Q: What does HSE06 on r2SCAN geometries give for In_Si at the Si core of the Lomer edge dislocation in silicon carbide (SiC) (space group F4̄3m, #216) (Burgers vector 1/2⟨110⟩, line along ⟨110⟩, glide plane (001), core structure: 5/7 ring, one defect per 12.3 Å of line) (remark: the same calculation in r2SCAN missed its lab check in Si; the crystal between the cell's cores is strongly sheared)?
A: The dislocation binding energy of the defect with charge -1, positive if attractive is 1.74 eV and the dislocation binding energy of the defect with charge 0, positive if attractive is 2.03 eV.

Q: What does r2SCAN meta-GGA give for Si substituting for Ga at the As core of the full 60° dislocation in gallium arsenide (GaAs) (space group F4̄3m, #216) (Burgers vector 1/2⟨110⟩, line along ⟨110⟩, glide plane (111), core structure: glide set, with a 5/7 ring and a single period, one defect per 16.0 Å of line) (remark: this method missed its lab check in Si; includes the potential of a charged line, which depends on the cell)?
A: The dislocation binding energy of the defect with charge +1, positive if attractive is 0.52 eV.

Task: estimate the r2SCAN meta-GGA result for substitutional Al on the Si site at a perfect 60° dislocation in silicon (Si) (space group Fd3̄m, #227) (Burgers vector 1/2⟨110⟩, line along ⟨110⟩, glide plane (111), core structure: glide set, with a 5/7 ring and its core atoms paired along the line, one defect per 15.4 Å of line) (remark: this method missed its lab check; the clean dislocation would itself be charged).
Answer: dislocation binding energy of the defect with charge -1, positive if attractive 0.80 eV